formula & symmetry & theory & remark & result \\
\hline
Al$_8$ScLa$_3$ & R3m, No. 160 & r2SCAN & metallic, and in good metals electrons carry most of the heat & Pugh's ductility index (B/G) 1.57; compressional wave velocity 5.58 km s⁻¹; v$_t$ 3.28 km s⁻¹; average speed of sound 3.63 km s⁻¹; T$_D$ 390 K; minimum lattice thermal conductivity 0.88 W/m-K \\
Mn$_2$AgRb$_3$Cl$_9$ & P$\bar{3}$m1, No. 164 & r2SCAN & - & mean Mn spin magnetic moment including the spin polarization it induces 4.49 μB \\
SnAlLa$_2$ & Amm2, No. 38 & r2SCAN & - & Bader partial charge averaged over La sites 1.26 e; Bader partial charge averaged over Al sites -0.63 e; Bader partial charge averaged over Sn sites -1.90 e \\
Ac$_3$CeRb$_4$S$_8$ & R$\bar{3}$m, No. 166 & r2SCAN+rVV10 & - & electron eff. mass (ab plane) 11 mₑ \\